Simulation summary

When an extra W atom in fluorosilicate glass (SiOF) with 7% F (charge 0, mean over cells' lowest sites) is calculated with DFT (r2SCAN) (remark: this method missed its lab check; the glass is a bond-switching model), the separation of the tungsten atom from its closest neighbor is 1.88 Å.
We ran DFT (r2SCAN) on an interstitial metal impurity, W, in hydrogenated amorphous Si with 10 at.% H (charge +1, mean over cells' lowest sites) (remark: this method missed its lab check; a learned potential made the glass; charge or spin leaves the guest in some cells) and found that its separation of the tungsten atom from its closest neighbor is 2.20 Å.
We ran DFT (r2SCAN) on substitutional W on the Si site at the 90° Shockley partial dislocation in silicon (Si) (space group Fd-3m) (Burgers vector 1/6⟨112⟩, line along ⟨110⟩, glide plane (111), core structure: glide set, with the single-period reconstruction, one defect per 15.4 Å of line) and found that its shortest interatomic distance from W in the bulk crystal (charge state 0) is 2.44 Å, its Löwdin atomic charge on W in the bulk (q = 0) is 0.45 e, its Hirshfeld magnetic moment of W in the bulk in charge state 0 is 1.46 Bohr magnetons and its relaxation volume in the bulk, charge state 0 is 6.2 Å³.